When K₂CO₃ (#194) is calculated with DFT (PBE), the ε_s is 9.3. In the lab, K2CO3 (P21/c) shows a static permittivity of 5.6 (288 K, at 100 MHz).
When Ba2SnO4 (I4/mmm) is calculated with hybrid DFT (HSE06), the theoretical smallest valence-to-conduction band gap at the same k-point is 4.245 eV.